Calculated properties

[PET-OMat-S (machine-learned potential)] Mg2AgInSe4 (space group I-42m), Si substituting for In, 1 in 5: energy of substitution = 1.12 eV
[MACE-MPA-0 (machine-learned potential)] Al2Co4ScZr (space group #123): bulk modulus B0 = 154 GPa
[GGA-PBEsol] Al2Fe3Si (space group #164), Zn on the Si site, site fraction 1/9 (remark: doubtful): energy of substitution = 2.02 eV
[HSE] CaIr2B2, (010) film, about 9 Å thick, with Gd for the outermost Ca: calculated VBM–CBM gap = 0.00 eV
[GGA-PBEsol] BaMgCu2 (space group R-3m), Ga substituting for Mg, 1 in 8: energy of substitution = -0.63 eV
[HSE] PdZrAs (space group #157), neutral Pd on the Zr site, 27 atoms/cell: electronic density of states near the Fermi level (within about 0.4 eV) = 0.374 states/eV per atom
[HSE] Bi2SrO4 (space group #12), S on the O site (site 2 of 4), S doping level: 12.5%: calculated widest band gap in the vicinity of the Fermi level = 3.230 eV, calculated energy gap between occupied and unoccupied states = 3.230 eV
[LDA] rock-salt InSe, (001) surface plane, slab thickness = 8.7 Å: electronic density of states near the Fermi level (within about 0.2 eV) = 0.415 states/eV per atom
[optB88-vdW] TaOCl2Br (space group #12), Te on the Cl site (2-fold site), site fraction 1/12: calculated energy gap between occupied and unoccupied states = 0.807 eV
[HSE] Ta2BaNaO6 (space group #65), neutral Na on the Ta site, 30 atoms/cell: electronic density of states near the Fermi level (within about 0.4 eV) = 0.453 states/eV per atom
[r²SCAN] BiAg4Sr2Sb3 (space group #115), Ge on the Sb site (4-fold site), site fraction 1/12 (remark: doubtful): energy of substitution = 0.33 eV
[GGA-PBEsol] Pd2Al (space group I4/mmm), (101) surface, 14.1 Å film: surface energy σ = 1.94 J/m^2
[r²SCAN+SOC] Cr15Ge (space group #221) (remark: doubtful: the run may have ended in a false, metastable or unconverged electronic or spin state): electronic density of states near the Fermi level (within about 0.4 eV) = 0.661 states/eV per atom, maximum spin magnetic moment on a single atom = 0.003 μB
[r²SCAN] Pt2S3Se, Sb substituting for S (site 3 of 3) in a sheet, 1 in 18 (remark: doubtful): vacuum work function = 6.12 eV
[vdW-DF3-opt1] Bi3AgO4Br2 (space group #38): CBM effective mass = 0.40 m_0
[MACE-MPA-0 (machine-learned potential)] Al5Ga2P4Sb3 (space group #160): formation enthalpy = -0.33 eV/atom
[r²SCAN+SOC] HfCuSi2 (space group P4/nmm), (100) surface, 9.1 Å film: surface energy σ = 2.11 J/m^2
[GGA-PBEsol] Au5Pd6Fe (space group #65) (remark: without LO-TO splitting): maximum zone-center phonon frequency (no LO-TO splitting) = 201 1/cm
[HSE12s] TiCoAl (space group Cmcm), (001) surface, 8.0 Å film: electronic density of states near the Fermi level (within about 0.2 eV) = 0.575 states/eV per atom
[LDA] Cd2EuSb2 (space group #164), (0001) surface plane, slab thickness = 14.9 Å: magnetic moment = 1.39 μB/atom
[HSE] Hg3STe2 (space group #44), (010) surface plane, slab thickness = 6.7 Å: calculated VBM–CBM gap = 1.53 eV
[HSEsol] Al2MoTi (space group #44): calculated VBM–CBM gap = 0.00 eV
[HSE] MgAl2O4 (space group Cmcm), Ga substituting for Al, 1 in 20: calculated widest band gap in the vicinity of the Fermi level = 6.932 eV, calculated energy gap between occupied and unoccupied states = 6.932 eV
[optB88-vdW] Pt2Zn3Sn2 (space group P63/mmc), In substituting for Zn (9-fold site), 1 in 18: electronic density of states near the Fermi level (within about 0.4 eV) = 0.273 states/eV per atom
[GGA-PBEsol] Ag2GeS3 (space group #36), Bi on the Ge site, site fraction 1/6: energy of substitution = 1.05 eV
[WC] Bi2In3Ba2, thin film exposing the (100) face, film thickness ~12 Å, plane indexed on the ordered lattice, Pb replacing the outermost Bi atoms: calculated VBM–CBM gap = 0.00 eV
[r²SCAN] Cu6Ni6Co23Fe (space group #157): lattice parameter a = 4.290 angstrom, unit cell dimension c = 24.40 angstrom
[SevenNet-0 (machine-learned potential)] AlGa4Cu3La2 (space group #115), neutral Cu monovacancy (4-fold site), 30-atom supercell, elemental reference states: ΔEf = 0.62 eV
[HSE] AuRuTa (space group #107), Ga on the Au site, site fraction 1/9: calculated energy gap between occupied and unoccupied states = 0.000 eV
[r²SCAN] Al3CuNiPdZrHf2 (space group #6): mean bond length at the Zr site for 11-fold coordination = 2.931 angstrom, mean bond length at the Hf site for 11-fold coordination = 2.921 angstrom
[HSE] WHfMn2O8 (space group #65), S on the O site (next to 2 Mn and 1 W), site fraction 1/16 (remark: not the ground state): calculated widest band gap in the vicinity of the Fermi level = 2.022 eV, calculated energy gap between occupied and unoccupied states = 2.022 eV, net spin magnetisation per cell = 16 μB, maximum spin magnetic moment on a single atom = 3.507 μB
[OFR2] β-Ga2Se3: calculated VBM–CBM gap = 1.31 eV; vs experimental value: band gap = 2.04 eV (β, 77 K, indirect, electroabsorption)